Computed values

Crystal & Space group & Theory & Result \\
\hline
B1 FK & - & r²SCAN shifted to the HSE06 gap & threshold energy for direct absorption of 10 per micrometer 8.98 eV; α$_{dir}$(589 nm) 0.00 per μm; ideal solar cell efficiency for a 0.5 μm thick absorber with direct absorption only 0.0 % \\
Cl$_6$K$_2$S & Fm$\bar{3}$m & r²SCAN+rVV10 shifted to the HSE06 gap & threshold energy for direct absorption of 10 per micrometer 3.02 eV; α$_{dir}$(589 nm) 0.00 per μm; ideal solar cell efficiency for a 0.5 μm thick absorber with direct absorption only 4.6 % \\
elpasolite Cs$_2$F$_6$KLu & - & r²SCAN shifted to the HSE06 gap & threshold energy for direct absorption of 10 per micrometer 10.45 eV; α$_{dir}$(589 nm) 0.00 per μm; ideal solar cell efficiency for a 0.5 μm thick absorber with direct absorption only 0.0 % \\
AgCl$_6$Cu & P$\bar{1}$ & r²SCAN+rVV10 shifted to the HSE06 gap & threshold energy for direct absorption of 10 per micrometer 1.67 eV; ideal solar cell efficiency for a 0.5 μm thick absorber with direct absorption only 26.8 % \\
Ba$_2$GeO$_6$Zr & Fm$\bar{3}$m & r²SCAN shifted to the HSE06 gap & threshold energy for direct absorption of 10 per micrometer 6.27 eV; α$_{dir}$(589 nm) 0.00 per μm; ideal solar cell efficiency for a 0.5 μm thick absorber with direct absorption only 0.0 % \\
elpasolite BiF$_6$NaRb$_2$ & - & r²SCAN shifted to the HSE06 gap & threshold energy for direct absorption of 10 per micrometer 6.53 eV; α$_{dir}$(589 nm) 0.00 per μm; ideal solar cell efficiency for a 0.5 μm thick absorber with direct absorption only 0.0 % \\
Cs2RbLuCl6 & Fm-3m & r²SCAN+rVV10 shifted to the HSE06 gap & threshold energy for direct absorption of 10 per micrometer 6.97 eV; α$_{dir}$(589 nm) 0.00 per μm; ideal solar cell efficiency for a 0.5 μm thick absorber with direct absorption only 0.0 % \\
NaUF6 & Fm-3m & r²SCAN+U shifted to the HSE06 gap & threshold energy for direct absorption of 10 per micrometer 6.98 eV; α$_{dir}$(589 nm) 0.00 per μm; ideal solar cell efficiency for a 0.5 μm thick absorber with direct absorption only 0.0 % \\
Fr2NaGdF6 & Fm-3m & r²SCAN shifted to the HSE06 gap & threshold energy for direct absorption of 10 per micrometer 9.49 eV; α$_{dir}$(589 nm) 0.00 per μm; ideal solar cell efficiency for a 0.5 μm thick absorber with direct absorption only 0.0 % \\
Br$_6$Fr$_2$KY & Fm$\bar{3}$m & r²SCAN+rVV10 shifted to the HSE06 gap & threshold energy for direct absorption of 10 per micrometer 5.70 eV; α$_{dir}$(589 nm) 0.00 per μm; ideal solar cell efficiency for a 0.5 μm thick absorber with direct absorption only 0.0 % \\
C$_6$Cs$_2$FeN$_6$Zn & Fm$\bar{3}$m & r²SCAN shifted to the HSE06 gap & threshold energy for direct absorption of 10 per micrometer 6.36 eV; α$_{dir}$(589 nm) 0.00 per μm; ideal solar cell efficiency for a 0.5 μm thick absorber with direct absorption only 0.0 % \\
Ca2TiSiO6 & Fm-3m & r²SCAN shifted to the HSE06 gap & threshold energy for direct absorption of 10 per micrometer 4.83 eV; α$_{dir}$(589 nm) 0.00 per μm; ideal solar cell efficiency for a 0.5 μm thick absorber with direct absorption only 0.0 % \\
AgF$_5$Fr & Immm & r²SCAN shifted to the HSE06 gap & threshold energy for direct absorption of 10 per micrometer 1.43 eV; ideal solar cell efficiency for a 0.5 μm thick absorber with direct absorption only 31.0 % \\
AgF$_6$InRb$_2$ & Fm$\bar{3}$m & r²SCAN shifted to the HSE06 gap & threshold energy for direct absorption of 10 per micrometer 6.80 eV; α$_{dir}$(589 nm) 0.00 per μm; ideal solar cell efficiency for a 0.5 μm thick absorber with direct absorption only 0.0 % \\
RaGdFe2O5 & P4/mmm & r²SCAN+U shifted to the HSE06 gap & threshold energy for direct absorption of 10 per micrometer 1.53 eV; ideal solar cell efficiency for a 0.5 μm thick absorber with direct absorption only 30.1 % \\
Ra2YbBiO6 & Fm-3m & r²SCAN shifted to the HSE06 gap & threshold energy for direct absorption of 10 per micrometer 4.64 eV; α$_{dir}$(589 nm) 0.00 per μm; ideal solar cell efficiency for a 0.5 μm thick absorber with direct absorption only 2.7 % \\